DFT results

O dangling bond (backed by one Si) with added H near the interface of SiO2 on 3C-SiC(001), 3.6 Å from interface 1 on the amorphous SiO2 side; DFT-HSE06 (remark: one site in one model; a lower structure may be missing; this method missed its lab check); binding energy (positive if bound) relative to interstitial H 4.9 Å into the amorphous SiO2 (Fermi level at the VBM of 3C-SiC) 2.70 eV; binding energy (positive if bound) relative to interstitial H 4.9 Å into the amorphous SiO2 (Fermi level at mid-gap of 3C-SiC) 3.81 eV